DFT results

formula, space group, system, theory, final N_vac(B), final N_vac(N), final count of defect atoms (interstitials + shifted atoms + antisites), N_repl (same-species replacements), final PKA displacement [Å]
BN, No. 216, "B primary knock-on atom (PKA), 51.4 eV PKA bonded to 4 N, 184-atom supercell, 0 K, recoil along [1 1 0.17], 28° from the direction to a bonded neighbor, impact parameter 0.3 Å relative to the B atom 2.5 Å ahead, single trajectory", r2SCAN molecular dynamics, 1, 0.00, 1, 0.00, 3.0